DFT results

A Ga-for-Ni substitution (site 2 of 5) in Fe4Co2PtNi9 (Pmmm) (11.1% Ga) was studied in r2SCAN, where its electronic density of states near the Fermi level (within about 0.4 eV) equals 0.584 states/eV per atom, its spin polarization near the Fermi level equals -51.99 %, its net spin magnetisation per cell equals 21.6 μB and its maximum site-projected spin moment equals 3.238 μB. Within HSEsol, a neutral Y vacancy in Y2PdGa7 (P-4m2) (30-atom cell) is found to have an electronic density of states near the Fermi level (within about 0.4 eV) of 0.250 states/eV per atom.